- Cd4BeS5 (I-4): r2SCAN meta-GGA magnetic moment 0.00 μ_B/atom
- Pr3SnC (Pm-3m): r2SCAN meta-GGA theoretical density 6.71 g/cc, density of states at the Fermi energy 0.392 per eV per atom